Computed values

Within r2SCAN, a Ga atom (bonded to 4 O; 3.00 Å from the defect) at interstitial H (charge -1; as H on metal; nearest metals Zn at 1.6 Å, Zn at 1.8 Å, Ga at 3.0 Å, Zn at 3.4 Å and Zn at 3.4 Å) in a-InGaZnO4 (cooling rate 3 K/ps) (remark: such values missed their lab check; a learned potential made the glass; usually not the lowest form at this charge; includes a lasting rearrangement of the glass) is found to have a gallium-71 quadrupolar coupling C_Q of -19.4 MHz and a ηQ of 0.65.